DFT results

At the r²SCAN level, ordered SrTe0.75Se1.25 (P1) shows a mean distance from Te to its nearest neighbour of 2.633 Å.
According to PET-MAD-S 1.6 (machine-learned potential), Os2B3 (P63/mmc) has a volume of 9.6 Å³ per atom.